Simulation summary

Within r2SCAN+rVV10, the reaction Na-O + NH3 → Na-NH2 + H-O of one molecule with one Na-O bond in Na2Si2O5 (amorphous) (at one 2.27 Å bond picked for a low transition state, with the attacked Na bonded to 4 O, and the leaving O to 1 Si and 3 Na at angles of 88°, 120° and 139° to the bond, in the product) (remark: a learned potential made the glass; other bonds change too) is found to have a Na–O distance for the scissile bond (attacked to departing atom) of 4.00 Å, a distance of the molecule's nitrogen atom from the attacked sodium atom of 2.44 Å, a distance between the N of the molecule and the transferred H of 3.05 Å and a leaving O–transferred H separation of 0.97 Å.